CaMgScWO6 (space group Cm, #8) by DFT (PBEsol) -> density of states N(E) averaged over approximately E_F ± 0.2 eV 0.432 states/eV per atom
titanium oxide (Ti3O4) (space group I4/mmm, #139) by PBEsol+SOC -> calculated energy gap 0.00 eV
FePtNi10 (space group C2/m), -0.8% uniaxial strain along [010] by DFT (r2SCAN) -> magnetic moment 0.90 Bohr magnetons per atom
antiperovskite Ca3SnO (space group Pm-3m) by optPBE-vdW -> lowest q = 0 optical phonon frequency ν_opt (minus sign if imaginary) 110.3 cm^-1
intermetallic Mo2Al (space group I4/mmm, #139) by r2SCAN-L -> calculated energy gap 0.00 eV
intermetallic V3Mo (space group Immm, #71) by PET-OMAD-S (machine-learned potential) -> Voigt–Reuss–Hill shear modulus 32.05 GPa, E_Hill 90.92 GPa, Poisson's ratio (Hill) 0.418, polycrystalline P-wave velocity 5.465 km/s, transverse wave speed c_T in a polycrystalline solid 2.048 km/s, Debye temperature from elastic wave velocities 290.5 K
intermetallic MgCeSn (space group I4/mmm, #139), +2% biaxial strain in the (100) plane by hybrid DFT (HSE06) -> calculated energy gap 0.00 eV
intermetallic Ca2Pt2Ga (space group C2/m, #12) by PET-OMat-S (machine-learned potential) -> highest phonon frequency at q = 0 for the cell used in the calculation 223.4 cm^-1
KRb3Br2Cl2F4 (space group Amm2, #38) by r2SCAN+D3(BJ)-ATM -> calculated energy gap 2.90 eV
hafnium tin carbide (HfSn2C3) (space group P3m1, #156) by GLLB-SC -> reciprocal of the direction-averaged inverse hole effective mass 0.529 m_e
B2PSb (space group R3m, #160), +4.5% biaxial strain in the (11-20) plane by DFT (r2SCAN) -> out-of-plane strain normal to (11-20) -1.078 %
Al7PAs6 (space group R3m, #160) by PET-OMat-S (machine-learned potential) -> elastic stiffness constant C44 36.14 GPa, Poisson's ratio (Hill) 0.253, Vickers hardness predicted by an empirical model 6.174 GPa, polycrystalline P-wave velocity 6.004 km/s, transverse wave speed c_T in a polycrystalline solid 3.452 km/s, Debye temperature from elastic wave velocities 400.6 K
In4GaAs3Sb2 (space group R3m, #160), +1.5% biaxial strain in the (11-20) plane by optB88-vdW -> V/N 32.2 A^3/atom
Zr4Rh4As3P (space group P-43m) by DFT (PBEsol) -> reciprocal of the direction-averaged inverse hole effective mass 0.371 m_e, Voigt–Reuss–Hill shear modulus 63.08 GPa, E_Hill 167.9 GPa, highest phonon frequency at q = 0 for the cell used in the calculation 279.8 cm^-1, energy of mixing ΔE_mix (reference states: ZrRhAs and ZrRhP, both in space group F-43m) 3.228 meV/atom, Poisson's ratio (Hill) 0.331
Sn3Sb2Se6 (space group P-31m, #162) by r2SCAN-L -> density of states N(E) averaged over approximately E_F ± 0.4 eV 0.141 states/eV per atom
calcium aluminum selenide (Ca2Al2Se5) (space group P-3m1, #164), +1.5% biaxial strain in the (0001) plane by PBEsol+D3(BJ) (remark: without LO-TO splitting) -> highest Γ-point phonon frequency 465 cm^-1